{"compound": "Hg4NiPd3", "space_group": "P4/mmm, No. 123", "system": "(100) surface, sites: 1", "method": "RPA, on RPBE's structures", "H adsorption energy (RPA) [eV]": 0.03, "O adsorption energy (RPA) [eV]": 1.76, "adsorption energy difference (H minus O) in the random phase approximation [eV]": -1.73}